With r2SCAN ΔSCF on r2SCAN+rVV10 geometries, we obtain for a C atom (in C2H6N; bonded to 3 H and N; one of 2 alike) of reacted Mo(NMe2)4 (split into C6H18MoN3 (on O) and C2H6N (on Si)) on dried a-SiO₂ with strained, exposed Si atoms and 1.4 free OH groups per nm² (θ = 0.69 nm⁻²) (remark: not checked against measurements; one small patch, and a learned potential made the glass; the surface is metastable, as it has a lower form; other products may be lower) a core-level C 1s binding-energy shift (relative to C bonded to 3 H and N in gaseous Mo(NMe2)4) of 0.39 eV, an initial-state part of the C 1s shift (relative to C bonded to 3 H and N in gaseous Mo(NMe2)4) of 0.76 eV and a final-state (screening) part of the C 1s shift (relative to C bonded to 3 H and N in gaseous Mo(NMe2)4) of -0.37 eV.